DFT results

* SrH2 (space group Fm-3m), (110) surface, 10.4 Å film: DFT-LDA (remark: doubtful: it includes the strain energy of another functional's geometry) surface energy σ 0.59 J/m^2
* hexagonal close-packed Zn(10-10), d_slab = 9.1 Å: CHGNet 0.3.0 (machine-learned potential) surface energy σ 0.36 J/m^2 [lab value: Zn (P63/mmc): mean surface energy = 0.83 J/m² (at melting point)]
* TaMoN2 (space group P63/mmc): WC (remark: doubtful: it includes the strain energy of another functional's geometry) ΔEf -0.92 eV atom⁻¹
* CdCl2 (space group R-3m), isolated sheet, 3-layer-thick film: PET-MAD-S 1.6+D3(BJ) (machine-learned potential) cleaving energy 0.24 J/m^2
* ordered Sn0.5Ge1.5SiN4 (space group Pm), neutral germanium vacancy (site 1 of 3), 28-atom supercell, referenced to the pure elements: GGA-PBEsol (remark: doubtful: it includes the strain energy of another functional's geometry) formation energy E_f 8.62 eV
* ordered Na0.5Li0.5Ta0.5Nb0.5O3 (space group R3): DFT-LDA (remark: doubtful) electron effective mass m* 2.10 m_0
* AuZn(10-10) (space group P63/mmc), d_slab = 6.8 Å: GGA-PBEsol surface energy σ 0.75 J/m^2
* MgMnN2(110) (space group I-42d), d_slab = 6.4 Å: RPBE (remark: doubtful) CBM depth below vacuum 3.57 eV